Calculated properties

Crystal & Space group & Case & Method & Remark & Result \\
\hline
monoclinic gallium sesquioxide & - & Va_Ga–Sn_Ga, charge -2, on the Ga site with 4 O at 1.84 to 1.87 Å, atom: O with 3 Ga at 1.89 to 1.94 Å, 2.0 Å from the defect & r²SCAN & - & ground-state partial charge on oxygen from Bader analysis -1.27 e; Δq_Bader(O) relative to the pristine bulk 0.04 e \\
TiNiSi-type LaPdSn & - & DFT-r2SCAN optimised structure, b_0 < a_0 < c_0 & PBEsol & - & a-axis ρ₀λ figure of merit in the constant-mean-free-path approximation 21.4 ×10⁻¹⁶ Ω m²; ρλ along the b axis at constant λ 15.7 ×10⁻¹⁶ Ω m²; ρλ along the c axis at constant λ 25.2 ×10⁻¹⁶ Ω m²; resistivity-mean free path product ρλ in the constant-λ approximation (from the orientationally averaged conductivity) 20.0 ×10⁻¹⁶ Ω m² \\
non-crystalline Ta₂O₅ with 4.7 surface OH groups per square nanometer & - & bis(2,4-dimethylpentadienyl)ruthenium adsorbed, at a gas pressure of 10 Pa, in a 1.27 nm² simulation cell & transition-state theory on optB88-vdW//r²SCAN+rVV10 & not checked against measurements; one patch of a glass that a learned potential made; the slab has a lower form & log10(θ) at adsorption-desorption equilibrium for the intact molecule, 250 °C, reactions ignored -1.0 \\
an O vacancy near the interface of amorphous HfO2 on amorphous In2O3 & - & 1.6 Å into the amorphous In2O3 from interface 2, at a site bonded to 4 In & TASK & one site in one model; one charge is only metastable; the glass itself may hold the carrier; a nearby site is lower; a lower state of another sort isn't counted; not converged with the cell's size; a lower structure may be missing; the same calculation in HSE06 missed its lab check & (+2/0) charge transition level above the a-In₂O₃ VBM 2.75 eV \\
subsurface interstitial S under the Al/Ir-terminated IrAl(110) surface & - & 2.0 S atoms/nm², most stable site 2.15 to 4.3 Å deep & rev-vdW-DF2 & a whole plane shifted sideways, so it may depend on the slab's size & largest atomic displacement in the host lattice 0.69 angstrom; host deformation energy 4.45 eV \\
Si₃Ge (space group P-4m2) in which Sb replaces 2.08% of the Ge atoms (2.5×10²⁰ cm⁻³) & - & ordered alloy phase, periodic dopants in the neutral charge state, undoped r2SCAN lattice vectors, spin-orbit effects omitted & TASK on r²SCAN geometries & not checked against measurements; the sampled k-points may miss some valleys & Fermi level relative to the conduction band minimum 0.302 eV \\
Ru(0001) with a quarter monolayer of atomic oxygen adsorbed at hcp hollows in a (2×2) arrangement & - & surface Ru atom (bonded to 9 Ru, and to N of the adsorbate; 1.1 Å below the adsorbate-free surface's top heavy atom) beside the adsorbed product of the step SiMe3(NMe2) → SiMe3* + NMe2*, adsorbed at an areal density of 0.99/nm² & r²SCAN+rVV10 & the product may have lower forms & minimum Ru–Ru bond length 2.54 angstrom; Ru-Ru bond length (max) 2.80 angstrom; d(Ru–N_ads) 2.14 angstrom \\
a-In-Zn-O (cation ratio In:Zn = 1:1) & - & O atom (bonded to 4 In at 2.14 to 2.36 Å), quenched structure 1, no defects & HSE06 on r²SCAN geometries & such values missed their lab check; a learned potential made the glass & ¹⁷O NMR quadrupolar coupling parameter C_Q 2.92 MHz \\
amorphous InGaZnO₄ (quenching rate = 270 K/ps) with one O atom replaced by F & - & charge -1, as a fluoride ion, with two electrons trapped near it, with F bonded to Ga at 1.99 Å, In at 2.17 Å, In at 2.34 Å & r²SCAN & a learned potential made the glass; in a larger cell the conduction band may take its electrons & harmonic frequency of the defect's highest localized mode with the host clamped 469 1/cm; Bader charge q_Bader of that F -0.81 e \\
amorphous 1:3:2 indium-gallium-zinc oxide & - & O atom (bonded to 1 In, 1 Ga and 2 Zn at 1.94 to 2.18 Å), quenched structure 2, no defects & HSE06 on r²SCAN geometries & such values missed their lab check; a learned potential made the glass & ¹⁷O NMR quadrupolar coupling parameter C_Q -1.42 MHz \\
the gas-phase reaction AlHCl2 → AlHCl + Cl & - & - & ωB97M-V//PBE0-D3(BJ) & not checked against measurements & 298 K enthalpy of reaction 499.8 kJ/mol \\
diamond(111), with one H on each top C atom & - & band of the antisymmetric Mo-O stretch of O bonded to Mo (one mode per cell) at the reacting site after the step C-H* + MoO2Cl2 → C-MoO2Cl* + HCl, 0.9 nm² cell & PBEsol & the product may have lower forms & harmonic vibrational frequency 965 1/cm \\
CH₃CH₂CH₂C on the Ru/Si-terminated CsCl-type RuSi(110) surface & - & - & rev-vdW-DF2 & this method missed its lab check & formation energy with CH₄(g) and H₂(g) as reference states 3.03 eV \\
antipolar orthorhombic (Pbca) ZrO2 with Sn on 3.12% of the cation sites and uncompensated vacancies on 1.56% of the O sites & - & stress-free, one quasi-random Zr31SnO63 cell & r²SCAN+rVV10 & not checked against measurements & theoretical band gap (counting any defect levels) 2.8 eV \\
gas-phase dissociation AlCl(OSiMe3) → AlCl + OSiMe3 & - & - & CCSD(T)//ωB97X-D3(BJ) & not checked against measurements & dissociation energy at 0 K 3.74 eV \\
reaction chd* → cyclo[CH2CHCHCHCHCH]* + H* on Mo(110) precovered with 10.7 H per nm² & - & 1.12 nm² cell, chd: 1,3-cyclohexadiene & harmonic transition-state theory on rev-vdW-DF2 & this method missed its lab check on clean surfaces' barriers; may be too fast, as any rise to the separated fragments isn't counted & decadic logarithm of the forward rate coefficient in s⁻¹ at 200 °C 11.9; decadic logarithm of the forward rate coefficient in s⁻¹ at 300 °C 12.1; decadic logarithm of the forward rate coefficient in s⁻¹ at 400 °C 12.2 \\
wurtzite-type GaN with scandium substituted on 16.7% of the cation sites & - & (0001) epitaxial film, biaxial strain of +3%, alloy modelled by one Ga₄₀Sc₈N₄₈ SQS, spatially uniform P reversal passing through hexagonal BN-like layers & LDA & - & spontaneous polarization P_s (half the switched charge along c) 115.0 μC/cm² \\
amorphous 1:3:6 indium-gallium-zinc oxide & - & O atom (neighbours Ga at 1.84 Å (which has 4 O), Zn at 2.04 Å (4 O), Zn at 2.06 Å (4 O), In at 2.20 Å (6 O); 3.68 Å from the defect) at an O vacancy (charge +2; the missing O was bonded to 2 In, 1 Ga and 1 Zn; nearest metals In at 2.0 Å, Zn at 2.2 Å, Ga at 2.3 Å, In at 2.7 Å and Zn at 3.3 Å), broadening = 1 eV, energy calibrated to expt. ZnO peak & r²SCAN with a full core hole & such values missed their lab check; a learned potential made the glass; includes a lasting rearrangement of the glass & oxygen K-edge photoabsorption onset (defined by σ reaching 0.25 Mb) 532.48 eV; O K-edge absorption centroid position in the 528–548 eV window 538.61 eV; O K-edge XAS peak position (1st of 3 peaks) 534.5 eV; position of the 2nd of 3 oxygen K-edge absorption peaks 537.4 eV; O K-edge XANES peak position (peak 3 of 3) 542.5 eV \\
decomposition of surface-bound CCHCH₂CHCCH₂CH₂CO to surface-bound CCHCH₂CHCCHCH₂CO and hydrogen adatom on Ir(111) & - & - & r²SCAN+rVV10//rev-vdW-DF2 & not checked against measurements & ΔE_rxn (species adsorbed separately) -0.16 eV \\
amine-functionalized monoclinic HfO₂(001) bearing 3.8 bridging NH₂ and 3.8 bridging OH groups per square nanometer & - & surface N atom (bonded to H and 2 Hf, and to Hf of the adsorbate; 0.1 Å below the adsorbate-free surface's top heavy atom) beside the adsorbed product of the step N-H* + HfCl4 → N-HfCl3* + HCl, adsorbed at an areal density of 0.95/nm² & PBEsol ΔSCF on r²SCAN+rVV10 geometries & its lab check passed, but had no case like this; the surface is metastable, as it has a lower form; the product may have lower forms & N 1s binding energy (referenced to the vacuum level of the adsorbate-free surface, calibrated to one measured line) 401.02 eV \\
SiMe3Cl adsorbed on bare β-Si3N4(0001) & - & coverage 0.67 per nm², reacted: split into SiC3H8 (on N and Si), H (on N) and Cl (on Si), 1 Si-Cl and 1 C-H bonds opened & HSE06-D3//r²SCAN+rVV10 & not checked against measurements; the surface is metastable, as it has a lower form; other products may be lower & reactive chemisorption energy, gas-phase reference (negative = exothermic) -5.04 eV \\
otherwise H-terminated Si(110) & - & band of the bend of SiH bonded to three Si (4 modes per cell) at the reacting site before the step PH3(g) → PH2* + H* (at two bonded surface atoms (bare Si and bare Si)), A_cell = 1.3 nm² & PBEsol & - & intensity-weighted ⟨ν̃_harm⟩ 590 1/cm \\
reaction Sc(CH3NCH2)(N(CH3)2)* → Sc(N(CH3)2)* + CH3NCH2* on Al/Sc-terminated Al3Sc(111) & - & - & RPBE//rev-vdW-DF2 & - & activation energy from the adsorbed reactant 1.03 eV \\
an O vacancy near the interface of Hf0.5Zr0.5O2/SiO2 on Si(001) & - & 0.4 Å into the amorphous SiO2 from interface 3, the second interface of SiO2 with Hf0.5Zr0.5O2, at a site bonded to 1 Hf + 1 Si + 1 Zr & HISS & one site in one model; one charge is only metastable; not converged with the cell's size; the same calculation in HSE06 missed its lab check & thermodynamic transition level ε(+2/0) relative to the Si valence band maximum -0.01 eV; thermodynamic transition level ε(+1/0) relative to the Si valence band maximum -1.10 eV \\
Ag & Fm-3m & Ru on Ag's site at the intrinsic stacking fault on (111) & r²SCAN & - & net atomic charge of Ru from Bader analysis, site nearest the fault plane 0.01 e; shortest interatomic distance from Ru at the site adjacent to the fault plane (closest site) 2.875 angstrom; QTAIM charge of Ru at a site remote from the fault 0.04 e; nearest-neighbor distance of Ru far from the fault 2.875 angstrom; relaxation volume far from the fault -2.8 Å^3 \\
orthorhombic Pca2₁ HfO₂ with Zr on 75% of cation sites, the dopants ordered in consecutive neighbouring cation planes perpendicular to the polar phase's a axis & - & polarization flipped uniformly in a stress-free Zr₂₄Hf₈O₆₄ cell, polar layers and nonpolar spacers trading roles & r²SCAN & the same calculation in r2SCAN+rVV10 missed its lab check; another path to the same state is lower; real films switch at far lower fields & forward intrinsic coercive field (maximum-slope estimate from the switching path) 13.8 MV/cm; ideal coercive field from the steepest point of the switching energy profile, backward 14.1 MV/cm \\
Gd,Ge-codoped m-Hf₀.₅Zr₀.₅O₂ (P21/c), 12.5% Gd and 6.25% Ge per cation site, compensating V_O on 3.12% of O sites & - & fully relaxed Hf₁₃Zr₁₃Gd₄Ge₂O₆₂ supercell, one special quasi-random structure & r²SCAN & not checked against measurements & energy relative to the polar orthorhombic Pca2_1 phase -19.7 meV per formula unit \\
single Cu adatom on W(1 ML, pseudomorphic)/Ta(110) & - & - & r²SCAN+rVV10 & the added element's arrangement is assumed & minimum adatom–W distance at the TS of the lowest-barrier hop 2.47 angstrom; height above the topmost atom of the clean surface at the saddle point of the lowest-barrier hop 1.91 angstrom; q_Bader(TS), lowest-barrier hop -0.24 e; adatom spin moment magnitude (Hirshfeld) at the lowest-barrier hopping saddle point 0.00 μ_B \\
4H-carborundum & - & Oᵢ–B_C, 4H polytype, charge +2, spin 1/2, on the quasi-cubic site of C, about Cs symmetry, nucleus: Si with 4 C at 1.85 to 1.89 Å, 4.46 Å from the atom with the most spin, mean of 2 alike & HSE06 & the isotropic part lacks core polarization & isotropic hyperfine constant a(²⁹Si) -5.73 MHz; silicon-29 dipolar hyperfine coupling constant (A∥ − A_iso)/2 -2.26 MHz \\
atomic Br adlayer on Si-terminated tetragonal WSi₂(112) & - & lateral cell area: 1.24 nm² & rev-vdW-DF2 & the surface itself rearranges; may be far too high, as forms that rebuild the surface were set aside & work function Φ at 10.5 nm⁻² 5.43 eV; average QTAIM (Bader) charge per adsorbate at 10.5 nm⁻² -0.56 e \\
Si₂Cl₆ adsorbed on the (111) facet of CoSi₂ with Si as the terminating layer & - & - & rev-vdW-DF2 & - & change in zero-point energy upon adsorption 0.02 eV; net atoms-in-molecules (AIM) charge of the adsorbate -0.06 e; work function change upon adsorption at one adsorbate per 1.12 nm² -0.12 eV; maximum harmonic vibrational wavenumber of the adsorbate 585 1/cm \\
bixbyite yttrium sesquioxide & - & N_O center, charge +3, spin 1, about C1 symmetry, nucleus: O with 1 N at 1.26 Å and 3 Y at 2.38 to 2.65 Å, 1.26 Å from the atom with the most spin & PBEsol on HSE06 geometries & this charge is never the stable one & ¹⁷O A_iso -8.02 MHz; electron–nuclear dipolar coupling constant T for ¹⁷O (A∥ = A_iso + 2T) 22.6 MHz; ¹⁷O quadrupole coupling constant -7.27 MHz; spin density integrated over the atom's Voronoi cell 0.527 electrons \\